Calculated properties

A Hg(Ga) center (site 2 of 3) in MnGa (#166) (1 of 13 replaced) was studied in r2SCAN meta-GGA, where its substitution energy equals 0.9 eV.
S substituting for F in LiF2H (R-3m) (1 in 16) was studied in WC (remark: doubtful: it includes the strain energy of another functional's geometry), where its substitution energy equals 6.3 eV.
Within PET-OMAD-S (machine-learned potential), a Se(Te) center in Au3NbTe4 (#215) (1 of 16 replaced) is found to have a substitution energy of -0.3 eV.
An I(Se) center in Hf5Se4 (#87) (1 of 12 replaced) was studied in DFT (PBEsol), where its substitution energy equals 1.5 eV.